Simulation summary

We ran r2SCAN on r2SCAN+rVV10 geometries on a surface Zr atom (bonded to 6 O; 1.8 Å below the adsorbate-free surface's top heavy atom) beside intact adsorbed Ta(NMe2)5 on hydroxylated m-ZrO₂(1̄11) at a bridging OH coverage of 4.5 nm⁻² (coverage 0.75 × 10¹⁴ cm⁻²) (remark: at best metastable, as a reacted form is lower; a bond of the surface opens) and found that its net Bader charge of the zirconium atom in the ground state is 2.61 e.